When rhombohedral SnPbSr2Te4 (R-3m, rhombohedral) is calculated with r2SCAN, the density ρ is 5.83 g/cm3, the energy relative to competing phases is 42 meV/atom and the E_coh per atom is 3.51 eV/atom. We ran r2SCAN+U+rVV10 on trigonal TcNiAsO7 (P-3, trigonal) and found that its density ρ is 4.81 g/cm3 and its energy relative to competing phases is 12 meV/atom. We ran r2SCAN on Ni12Zn9Sn2Ge (Cm) and found that its density ρ is 9.03 g/cm3, its energy relative to competing phases is 47 meV/atom, its E_coh per atom is 3.51 eV/atom and its DOS at E_F is 0.45 per eV per atom. We ran r2SCAN on cubic VNb3O4 (Pm-3n, cubic) and found that its density ρ is 6.81 g/cm3, its energy relative to competing phases is 6 meV/atom, its E_coh per atom is 6.64 eV/atom and its DOS at E_F is 0.22 per eV per atom. We ran r2SCAN on trigonal V13S24 (P-31m, trigonal) and found that its density ρ is 3.56 g/cm3, its energy relative to competing phases is 29 meV/atom, its E_coh per atom is 4.63 eV/atom and its DOS at E_F is 0.41 per eV per atom. We ran r2SCAN+rVV10 on triclinic Mn4(OH)9F7·H2O (P1, triclinic) and found that its density ρ is 2.90 g/cm3, its energy relative to competing phases is 69 meV/atom and its E_coh per atom is 4.01 eV/atom. We ran r2SCAN+U+rVV10 on triclinic Mo4Ni3O15 (P-1, triclinic) and found that its density ρ is 5.18 g/cm3 and its energy relative to competing phases is 37 meV/atom. We ran r2SCAN+U on Th2S3-type Ti2O3 and found that its density ρ is 5.17 g/cm3 and its energy relative to competing phases is 63 meV/atom. Measurements on Ti2O3 (α-Al2O3 type, R-3c) find a density of 4.58 g/cm³ (296 K, X-ray density). When cubic PtSr (Fm-3m, cubic) is calculated with r2SCAN, the density ρ is 8.22 g/cm3, the energy relative to competing phases is 212 meV/atom and the E_coh per atom is 4.42 eV/atom. We ran r2SCAN on cubic AlCo3Si3 (Ia-3d, cubic) and found that its density ρ is 5.99 g/cm3, its E_coh per atom is 4.97 eV/atom and its DOS at E_F is 0.333 per eV per atom. When orthorhombic Mn2ZnRb2Se4 (Ibam, orthorhombic) is calculated with r2SCAN, the density ρ is 4.44 g/cm3, the energy relative to competing phases is -2 meV/atom and the E_coh per atom is 3.34 eV/atom. When trigonal Zn4GeTe5 (P3m1, trigonal) is calculated with r2SCAN+rVV10, the density ρ is 5.77 g/cm3, the energy relative to competing phases is 19 meV/atom and the E_coh per atom is 2.75 eV/atom.